Calculated properties

compound & space group & case & method & remark & result \\
\hline
AlGaS$_2$Se & Cm, monoclinic & Si$_{Al}$ center, on 1 of 6 sublattice sites & r²SCAN+rVV10 & doubtful: it includes the strain energy of another functional's geometry & ΔE$_{sub}$ 3.12 eV \\
Ag$_4$Cu$_3$ & R$\bar{3}$m, rhombohedral & V$_{Ag}$[0] center (next to 9 Ag and 3 Cu), 28-atom host supercell, Ag-rich regime & DFT (LDA) & doubtful: it includes the strain energy of another functional's geometry & formation energy 1.18 eV \\
LaAuSi & P63/mmc & neutral La interstitial, 24-atom cell & DFT-r2SCAN & - & density of states within about 0.4 eV of the Fermi energy 0.447 states/eV per atom \\
CuLa$_3$O$_6$ & P2/m, monoclinic & - & EV93 & - & directionally averaged hole effective mass (harmonic mean) 2.707 m0 \\